First-principles data

LiNbO3-type FeScO₃ by r2SCAN+U → density ρ 4.54 g/cm3, formation energy with respect to competing phases 31 meV atom⁻¹
LiPd (space group P-6m2) by r2SCAN → density ρ 6.86 g/cm3, cohesive energy 3.25 eV atom⁻¹, DOS at E_F 0.27 per eV per atom
Zr₂RuRh₅B (space group I4mm, No. 107) by r2SCAN → density ρ 10.44 g/cm3, formation energy with respect to competing phases 5 meV atom⁻¹, cohesive energy 6.48 eV atom⁻¹, DOS at E_F 0.53 per eV per atom
SrFeO₄ (space group I4₁/a, No. 88) by r2SCAN+U → density ρ 4.18 g/cm3, formation energy with respect to competing phases 214 meV atom⁻¹